H2SO4-mediated Mo–O bond scission in the MoO3 model cluster MoO2(OH)-OMoO2OH in water, 3 more waters included explicitly, 1 mol dm⁻³ etchant with its components already associated, metal first takes up the new ligand
functional: LC-ωPBE-D3(BJ)/SMD//B3LYP-D4
remark: this method missed its lab check; the metal has fewer neighbors than in many solids, so may react far more easily than its film; the metal may hold too few waters; ωB97M-V's barriers on metals are below measured ones; forms with a further bridge, which can be much lower, were left out
log10 of the Eyring rate constant per bond (s⁻¹) at 25 °C and 1 M preassociated etchant: 5.5

cleavage of the Sn–O bond in the tin-oxo resist model cluster Sn(CH3)(OH)2-OSn(OH)2CH3 by aqueous HBr, 3 more waters included explicitly, 1 mol dm⁻³ etchant with its components already associated, metal first takes up the new ligand
functional: r2SCAN-D4/SMD//B3LYP-D4
remark: this method missed its lab check; the change with temperature is unreliable; the metal has fewer neighbors than in many solids, so may react far more easily than its film; the metal may hold too few waters; ωB97M-V's barriers on metals are below measured ones; forms with a further bridge, which can be much lower, were left out
log10 of the Eyring rate constant per bond (s⁻¹) at 80 °C and 1 M preassociated etchant: 9.6

the aqueous cleavage of the Si-Si bond of Si(OH)3-Si(OH)3 (a cluster model of silicon) by F⁻, 3 further explicit waters, etchant at 1 mol/L, associative path
functional: PBE0-D3(BJ)/SMD//B3LYP-D4
remark: this method missed its lab check; the change with temperature is unreliable
log10 of the per-bond transition state theory rate in s⁻¹ at 80 °C in 1 M etchant: 0.4

the aqueous cleavage of the Si-O bond of Si(OH)3-OSiH3 (a cluster model of SiO2) by H3PO4, no further explicit waters, etchant at 1 mol/L, associative path
functional: PBE0-D3(BJ)/SMD//B3LYP-D4
remark: this method missed its lab check; the change with temperature is unreliable
log10 of the per-bond transition state theory rate in s⁻¹ at 80 °C in 1 M etchant: 0.2
log10 of the per-bond transition state theory rate in s⁻¹ at 160 °C in 1 M etchant: 0.7

F⁻-induced Si–Si bond scission in the silicon model cluster SiF3–SiH2F in water, associative pathway, 3 additional explicit waters, etchant concentration 1 mol/L
functional: r2SCAN-D4/SMD//B3LYP-D4
remark: this method missed its lab check; the change with temperature is unreliable; rough, as its top isn't a saddle
log10 of the per-bond transition state theory rate in s⁻¹ at 80 °C in 1 M etchant: 2.1

HF-mediated Si–O bond scission in the SiO2 model cluster Si(OH)2F-OSiH3 in water, associative pathway, 2 additional explicit waters, etchant concentration 1 mol/L
functional: DLPNO-CCSD(T)/CBS//B3LYP-D4 plus ωB97M-V/SMD solvation
remark: this method missed its lab check; the change with temperature is unreliable
log10 of the per-bond transition state theory rate in s⁻¹ at 80 °C in 1 M etchant: 2.7

the aqueous cleavage of the In-P bond of In(OH)2(H2O)-PH2 (a cluster model of InP) by water, 4 further explicit waters, in pure water, hydrolysis
functional: r2SCAN-D4/SMD//B3LYP-D4
remark: this method missed its lab check; the change with temperature is unreliable; the metal has fewer neighbors than in many solids, so may react far more easily than its film; the metal may hold too few waters; ωB97M-V's barriers on metals are below measured ones
log10 of the per-bond transition state theory rate in s⁻¹ at 80 °C in pure H2O: 0.3
log10 of the per-bond transition state theory rate in s⁻¹ at 160 °C in pure H2O: 1.7

the aqueous oxidation of the Si-C bond of Si(OSiH3)2(OH)-CH3 (a cluster model of a low-k organosilicate) by H2SO5, 3 further explicit waters, etchant at 1 mol/L, its parts already together, multistep oxidation
functional: ωB97M-V/C-PCM//B3LYP-D4
remark: this method missed its lab check; the change with temperature is unreliable; B3LYP-D4 and ωB97M-V disagree, so the saddle may be misplaced; probably too high, as this functional overestimates saddles with a long O-O bond
log10 of the Eyring rate constant per bond (s⁻¹) at 80 °C and 1 M preassociated etchant: -14.7
log10 of the Eyring rate constant per bond (s⁻¹) at 130 °C and 1 M preassociated etchant: -12.7

H3O⁺-assisted cleavage of the Ge–Si bond by HF in water for the Ge(SiH3)2(OH)-SiH3 cluster model of SiGe, with 3 extra waters treated explicitly, 1 mol L⁻¹ preassembled etchant, direct pathway involving no adduct
functional: LC-ωPBE-D3(BJ)/SMD//B3LYP-D4
remark: this method missed its lab check; the change with temperature is unreliable; ωB97M-V's barriers for Ge and SiGe are far above those from measured etch rates
log10 of the Eyring rate constant per bond (s⁻¹) at 80 °C and 1 M preassociated etchant: -14.8

oxidative attack of Br2 on the Ge–Si bond of the GeH2(SiH3)–SiH3 cluster model of SiGe in water, 3 additional explicit water molecules, 1 M etchant, single-step oxidation
functional: LC-ωPBE-D3(BJ)/SMD//B3LYP-D4
remark: this method missed its lab check; the change with temperature is unreliable; ωB97M-V's barriers for Ge and SiGe are far above those from measured etch rates
log10 of the per-bond transition state theory rate in s⁻¹ at 80 °C in 1 M etchant: -7.0

Si-O bond cleavage of cluster Si(CF3)(OH)2-OSiH3 (modelling a low-k film or a silane monolayer) by aqueous HF with H3O⁺, extra explicit H2O: 3, etchant: 1 mol/L, preassociated, mechanism: associative
functional: r2SCAN-D4/SMD//B3LYP-D4
remark: this method missed its lab check; the change with temperature is unreliable
log10 of the Eyring rate constant per bond (s⁻¹) at 80 °C and 1 M preassociated etchant: 5.6

HCl-mediated In–N bond scission in the InN model cluster In(OH)2(H2O)-NHIn(OH)2(H2O) in water, 3 more waters included explicitly, 1 mol dm⁻³ etchant with its components already associated, metal first takes up the new ligand
functional: r2SCAN-D4/SMD//B3LYP-D4
remark: this method missed its lab check; the change with temperature is unreliable; the metal has fewer neighbors than in many solids, so may react far more easily than its film; the metal may hold too few waters; ωB97M-V's barriers on metals are below measured ones; forms with a further bridge, which can be much lower, were left out
log10 of the Eyring rate constant per bond (s⁻¹) at 80 °C and 1 M preassociated etchant: 4.6

HF2⁻ attack on a Sc(OH)2(H2O)-OSc(OH)2(H2O) cluster representing Sc2O3 with Sc–O bond rupture in aqueous medium, 3 added explicit waters, c(etchant) = 1 mol/L, via initial addition of the new group to the metal
functional: LC-ωPBE-D3(BJ)/SMD//B3LYP-D4
remark: this method missed its lab check; the change with temperature is unreliable; the metal has fewer neighbors than in many solids, so may react far more easily than its film; the metal may hold too few waters; ωB97M-V's barriers on metals are below measured ones; forms with a further bridge, which can be much lower, were left out
log10 of the per-bond transition state theory rate in s⁻¹ at 80 °C in 1 M etchant: 4.6

aqueous cleavage of the Si-O bond of Si(CH3)2-O in the ring Si(CH3)2O(SiH2O) (a cluster model of a low-k organosilicate) by acid hydrolysis with H3O⁺, associative pathway, 3 additional explicit waters, etchant concentration 1 mol/L
functional: DLPNO-CCSD(T)/CBS//B3LYP-D4 plus ωB97M-V/SMD solvation
remark: this method missed its lab check; the change with temperature is unreliable; probably too high, as the hydronium must stay beside the bond
log10 of the per-bond transition state theory rate in s⁻¹ at 80 °C in 1 M etchant: 3.4
log10 of the per-bond transition state theory rate in s⁻¹ at 160 °C in 1 M etchant: 3.4

Si-O cleavage by aqueous HO2⁻ (O-O bond preserved) in a Si(OSiH3)2F-OSiH3 cluster representing SiO2, associative pathway, 3 additional explicit waters, etchant concentration 1 mol/L
functional: PBE0-D3(BJ)/SMD//B3LYP-D4
remark: this method missed its lab check; the change with temperature is unreliable; another of the molecules may react from a side branch more easily
log10 of the per-bond transition state theory rate in s⁻¹ at 80 °C in 1 M etchant: 3.7

H3PO4-mediated Si–N bond scission in the SiBN model cluster SiF3-NHBH2 in water, associative pathway, 3 additional explicit waters, etchant concentration 1 mol/L
functional: ωB97M-V/C-PCM//B3LYP-D4
remark: this method missed its lab check; the change with temperature is unreliable; ωB97M-V's Si-N barriers are far below those from measured etch rates
log10 of the per-bond transition state theory rate in s⁻¹ at 80 °C in 1 M etchant: 0.6
log10 of the per-bond transition state theory rate in s⁻¹ at 160 °C in 1 M etchant: 0.9

H2O2-mediated oxidation of the Si-Si bond of SiH3-SiH3 (cluster model for Si) in water, single-step oxidation, etchant concentration 1 mol L⁻¹, no added explicit H2O
functional: ωB97M-V/C-PCM//B3LYP-D4
remark: this method missed its lab check; the change with temperature is unreliable
log10 of the per-bond transition state theory rate in s⁻¹ at 80 °C in 1 M etchant: -13.5

the aqueous cleavage of the Si-O bond of SiF3-OSn(OH)3 (a cluster model of a silicate of Sn) by OH⁻, 3 further explicit waters, etchant at 1 mol/L, associative path
functional: LC-ωPBE-D3(BJ)/SMD//B3LYP-D4
remark: this method missed its lab check; the change with temperature is unreliable; the metal has fewer neighbors than in many solids, so may react far more easily than its film; the metal may hold too few waters; forms with a further bridge, which can be much lower, were left out
log10 of the per-bond transition state theory rate in s⁻¹ at 80 °C in 1 M etchant: 8.3

the aqueous cleavage of the Ge-H bond of GeH3-H by acid hydrolysis with H3O⁺, 3 further explicit waters, etchant at 1 mol/L, direct path with no adduct
functional: LC-ωPBE-D3(BJ)/SMD//B3LYP-D4
remark: this method missed its lab check; the change with temperature is unreliable; ωB97M-V's barriers for Ge and SiGe are far above those from measured etch rates
log10 of the per-bond transition state theory rate in s⁻¹ at 80 °C in 1 M etchant: -10.6
log10 of the per-bond transition state theory rate in s⁻¹ at 160 °C in 1 M etchant: -7.6

combined HF and H3O⁺ cleavage of the Si-O bond of Si(CH2Cl)(CH3)2-OSiH3, a cluster model of a silylated oxide or low-k film, in water, with 3 extra waters treated explicitly, 1 mol L⁻¹ preassembled etchant, direct pathway involving no adduct
functional: r2SCAN-D4/SMD//B3LYP-D4
remark: this method missed its lab check; the change with temperature is unreliable
log10 of the Eyring rate constant per bond (s⁻¹) at 80 °C and 1 M preassociated etchant: -0.7

aqueous cleavage of the Ge-H bond of GeH2(GeH3)-H (a cluster model of germanium) by F⁻ with NH4⁺, with 3 extra waters treated explicitly, 1 mol L⁻¹ preassembled etchant, direct pathway involving no adduct
functional: PBE0-D3(BJ)/SMD//B3LYP-D4
remark: this method missed its lab check; the change with temperature is unreliable; ωB97M-V's barriers for Ge and SiGe are far above those from measured etch rates
log10 of the Eyring rate constant per bond (s⁻¹) at 80 °C and 1 M preassociated etchant: -9.3

the aqueous cleavage of the B-O bond of B(OH)2-OSi(OH)3 (a cluster model of borosilicate glass) by HF, 2 further explicit waters, etchant at 1 mol/L, associative path
functional: ωB97M-V/C-PCM//B3LYP-D4
remark: this method missed its lab check; the change with temperature is unreliable
log10 of the per-bond transition state theory rate in s⁻¹ at 80 °C in 1 M etchant: 2.0

aqueous oxidation of the Si-P bond of SiH2(OH)-PH2 (a cluster model of phosphorus-doped silicon) by H2O2 with F⁻, 3 extra waters included explicitly, relative to the preassociated etchant at 1 M, multistep oxidation path
functional: DLPNO-CCSD(T)/CBS//B3LYP-D4 plus ωB97M-V/SMD solvation
remark: this method missed its lab check; the change with temperature is unreliable
log10 of the Eyring rate constant per bond (s⁻¹) at 80 °C and 1 M preassociated etchant: 1.2

the aqueous cleavage of the Zn-Te bond of Zn(OH)(H2O)2-TeH (a cluster model of ZnTe) by HF, 3 further explicit waters, etchant at 1 mol/L, a path on which the metal first binds the new group
functional: LC-ωPBE-D3(BJ)/SMD//B3LYP-D4
remark: this method missed its lab check; the change with temperature is unreliable; a structure keeps a stray imaginary mode; the metal has fewer neighbors than in many solids, so may react far more easily than its film; the metal may hold too few waters; ωB97M-V's barriers on metals are below measured ones
log10 of the per-bond transition state theory rate in s⁻¹ at 80 °C in 1 M etchant: 5.2

the aqueous cleavage of the Si-H bond of Si(SiH3)2F-H (a cluster model of silicon) by water (helped by H3PO4), 3 further explicit waters, etchant at 1 mol/L, associative path
functional: r2SCAN-D4/SMD//B3LYP-D4
remark: this method missed its lab check; the change with temperature is unreliable
log10 of the per-bond transition state theory rate in s⁻¹ at 80 °C in 1 M etchant: -0.6
log10 of the per-bond transition state theory rate in s⁻¹ at 160 °C in 1 M etchant: 0.0

hydrolysis of Si(OH)3–N(CH3)2 (a cluster mimicking SiCN) at the Si–N bond promoted by H3PO4(aq), associative pathway, 3 additional explicit waters, etchant concentration 1 mol/L
functional: LC-ωPBE-D3(BJ)/SMD//B3LYP-D4
remark: this method missed its lab check; the change with temperature is unreliable; ωB97M-V's Si-N barriers are far below those from measured etch rates
log10 of the per-bond transition state theory rate in s⁻¹ at 80 °C in 1 M etchant: 9.4
log10 of the per-bond transition state theory rate in s⁻¹ at 160 °C in 1 M etchant: 9.6

the aqueous cleavage of the Si-B bond of SiF3-BH3⁻ (a cluster model of boron-doped silicon) by HF2⁻, 3 further explicit waters, etchant at 1 mol/L, associative path
functional: PBE0-D3(BJ)/SMD//B3LYP-D4
remark: this method missed its lab check; the change with temperature is unreliable; continuum solvation is poor at so high a charge
log10 of the per-bond transition state theory rate in s⁻¹ at 80 °C in 1 M etchant: -4.7

Ti(OSiH3)2(OH)-OSiH3 (cluster model of titanium silicate) undergoing acid hydrolysis of its Ti-O bond by H3O⁺ in water, hydrolysis in 1 M etchant with 3 extra explicit solvent waters
functional: r2SCAN-D4/SMD//B3LYP-D4
remark: this method missed its lab check; the change with temperature is unreliable; the metal has fewer neighbors than in many solids, so may react far more easily than its film; the metal may hold too few waters; ωB97M-V's barriers on metals are below measured ones; forms with a further bridge, which can be much lower, were left out
log10 of the per-bond transition state theory rate in s⁻¹ at 80 °C in 1 M etchant: 3.1
log10 of the per-bond transition state theory rate in s⁻¹ at 160 °C in 1 M etchant: 2.8

Si–C bond-breaking reaction of Si(OH)3-CH2Si(OH)3 (a cluster modeling SiC or SiCO) with F⁻ in water, associative pathway, 3 additional explicit waters, etchant concentration 1 mol/L
functional: PBE0-D3(BJ)/SMD//B3LYP-D4
remark: this method missed its lab check; the change with temperature is unreliable
log10 of the per-bond transition state theory rate in s⁻¹ at 80 °C in 1 M etchant: -7.4

the aqueous cleavage of the Ti-N bond of Ti(OH)3-NHTi(OH)3 (a cluster model of the oxidised surface of a nitride of Ti) by HF2⁻ with NH4⁺, 3 further explicit waters, etchant at 1 mol/L, its parts already together, a path on which the metal first binds the new group
functional: ωB97M-V/C-PCM//B3LYP-D4
remark: this method missed its lab check; the change with temperature is unreliable; rough, as its top isn't a saddle; the metal has fewer neighbors than in many solids, so may react far more easily than its film; the metal may hold too few waters; ωB97M-V's barriers on metals are below measured ones; forms with a further bridge, which can be much lower, were left out
log10 of the Eyring rate constant per bond (s⁻¹) at 80 °C and 1 M preassociated etchant: 8.8

the aqueous cleavage of the Ge-Si bond of GeH(SiH3)(OH)-SiH3 (a cluster model of SiGe) by HF2⁻ with NH4⁺, 3 further explicit waters, etchant at 1 mol/L, its parts already together, direct path with no adduct
functional: LC-ωPBE-D3(BJ)/SMD//B3LYP-D4
remark: this method missed its lab check; the change with temperature is unreliable; ωB97M-V's barriers for Ge and SiGe are far above those from measured etch rates
log10 of the Eyring rate constant per bond (s⁻¹) at 80 °C and 1 M preassociated etchant: -10.8

Hf–O bond cleavage of the Hf(OH)3–OZr(OH)3 cluster (a doped/mixed HfO2 model) by H2O2 in water, O–O bond retained, 3 added explicit waters, c(etchant) = 1 mol/L, via initial addition of the new group to the metal
functional: r2SCAN-D4/SMD//B3LYP-D4
remark: this method missed its lab check; the change with temperature is unreliable; the metal has fewer neighbors than in many solids, so may react far more easily than its film; the metal may hold too few waters; ωB97M-V's barriers on metals are below measured ones; forms with a further bridge, which can be much lower, were left out
log10 of the per-bond transition state theory rate in s⁻¹ at 80 °C in 1 M etchant: 5.4